DFT results

[r2SCAN+rVV10] (001)-oriented C3H8Cl5N2NaO2Os surface (space group No. 2), terminated by H over C, H, half a layer of C, half a layer of H, half a layer of C, N, N and H: moment within spheres of topmost atoms (Os) = 0.96 μB
[r2SCAN+rVV10] PaKI6 (space group No. 12): energy of formation = -1.20 eV per atom
[r2SCAN with HSE06 band edges] Zn3Ca3Te2O12 (space group No. 230), Li-for-Zn substitution (Li_Zn), growth conditions most conducive to defect formation (remark: further charges may be stable): formation energy with Fermi level in mid gap = 0.52 eV
[r2SCAN+rVV10] (010)-oriented Y5SbTe5 surface (space group No. 12), terminated by Y5SbTe5 over Y5SbTe5: surface energy = 0.54 J/m²
[r2SCAN+rVV10] SnPb7Te8 (space group No. 225), neutral vacant Pb site (Va_Pb), under Pb-rich growth conditions, 4a site at x = 0, y = 0, z = 0: unrelaxed formation energy = 1.50 eV, change of net moment = 0.0 μB
[r2SCAN+rVV10] (101)-oriented Ga4Sb3As surface (space group No. 121), terminated by half a layer of As over Ga: tensile surface stress averaged over directions = 1.5 N/m
[HSE06] zinc-blende GaP (space group F-43m), Ni on Ga's site: transition level above valence band (0/-1) = 0.48 eV, transition level below conduction band (0/-1) = 1.79 eV, transition level above valence band (-1/-2) = 1.72 eV, transition level below conduction band (-1/-2) = 0.54 eV [experiment: GaP (F-43m): defect level above the valence band = 500 meV (for Ni, acceptor, Ni3+ (d7)), defect level below the conduction band = 0.82 eV (for Ni, acceptor, one of two levels), defect level above the valence band = 1.55 eV (for Ni, double acceptor (-/=)), defect level below the conduction band = 0.82 eV (for Ni, second acceptor, substitutional, DLTS and transient capacitance)]
[r2SCAN on a learned potential's paths] LiBr·H2O (space group No. 63), migration of the Li interstitial, ion charge: 1, path: the easiest that leads in all three directions: migration barrier in all three directions = 0.28 eV
[r2SCAN] tetragonal MnFeAs (space group P4/nmm), (001) surface, ending in Mn over As: work function = 3.43 eV
[HSE06] zincblende BAs, pair made of an As antisite on the B site and a Be-for-B substitution (As_B–Be_B): net spin moment (charge +1) = 0 μB, net spin moment (charge 0) = 1 μB, net spin moment (charge -1) = 0 μB
[r2SCAN] AlN, pair made of a C-for-N substitution and a Ti-for-Al substitution (C_N–Ti_Al): lowest energy found relative to the nearest pair (charge 0, 3.08 Å apart) = 0.38 eV, lowest energy found relative to the nearest pair (charge 0, 3.64 Å apart) = 0.72 eV, lowest energy found relative to the nearest pair (charge 0, 4.37 Å apart) = 0.77 eV
[r2SCAN with HSE06 band edges] Al3InP4 (space group No. 215), Ce-for-In substitution (Ce_In): unpaired electrons (charge +1) = 0.00, unpaired electrons (charge 0) = 1